Calculated properties

Crystal  Case  Method  Remark  H-O distance at the transition state (a bond that the reaction forms) [Å]  O-Si distance at the transition state (a bond that the reaction forms) [Å]  O-H distance at the transition state (a bond that the reaction breaks) [Å]  O-Si distance at the transition state (a bond that the reaction breaks) [Å]  Lower bound on the transition state's imaginary frequency [cm-1]
a-SiO2 (4.1 OH/nm²)  reaction HCOOH → O2CH* + H* (by O-H scission, opening one of the surface's Si-O bonds), surface cell area 1.45 nm²  r²SCAN+rVV10  one patch of a glass that a learned potential made; the slab has a lower form  1.05  1.77  1.43  2.14  118